PBEsol+DMFT gives Ta2NbW2V4 [C2/m] (on the lattice of Ta2NbW2Mo4) a largest screened d-shell local moment in the paramagnetic phase of 0.534 Bohr magnetons, a largest instantaneous d-electron local moment of 1.948 Bohr magnetons and a quasiparticle mass enhancement of 1.310. HSE06 gives Ba9Te2SeC9 [P-62m] a computed minimum direct energy gap of 1.640 eV.